Simulation summary

formula	case	functional	d_avg of the bonds involved in the stretching mode [angstrom]
α-cristobalite SiO2(101) with 4.9 single silanols per nm²	band of the O-H stretch of OH bonded to Si (one mode per cell) at the reacting site before the step Zn-O-H* + HfCl4 → Zn-O-HfCl3* + HCl (earlier: ZnMe2 binds at O-H and loses Me as CH4, then H2O replaces the grafted group's Me with OH, releasing CH4), 1.6 nm² cell	rev-vdW-DF2	0.975